Calculations on SrGeRuO5 [C2/c] with hybrid DFT (HSE06) yield a theoretical band-gap energy of 2.00 eV.
With DFT (r2SCAN), we obtain for CrAg [P4/nmm] a volume per atom of 15.3 Å3/atom.
With DFT (r2SCAN), we obtain for the (110) surface of VMn [Pm-3m] a work function φ of 4.51 eV.
Calculations on VCdCaO3Te [P2_1] with DFT (r2SCAN) (remark: the magnetic order is undecided) yield a maximum atomic magnetic moment μ_max of 0.83 μ_B, a magnetization of 0.09 T, a modulus of the electron spin polarization P(E_F) of 79 % and an energy change from FM to the most stable non-FM ordering of 0.0 meV per magnetic atom.
Calculations on PtGe3 [P2_1/m] (NM calculation) with DFT (r2SCAN) yield a ΔH_f of -0.11 eV/atom.
Calculations on MgCu2GeSe4 [I-4] (light: sun, lifetime: 1, gap: HSE06, bands: hse06) with HSE06, with r2SCAN's spin-orbit correction yield a theoretical absorber band gap in the cell of 1.27 eV.
With DFT (r2SCAN), we obtain for Mn2MgCa2P2O2 [I4/mmm] a theoretical band-gap energy of 0.79 eV.
With DFT (r2SCAN), we obtain for the (01-18) Rh2Y3Sb3 surface [R-3m] a work function φ of 3.89 eV.